First-principles data

compound  symmetry  method  ε′(633 nm)  imaginary part of the dielectric function at 633 nm
orthorhombic In3CuNi  Imma  DFT-r2SCAN  -8.6  21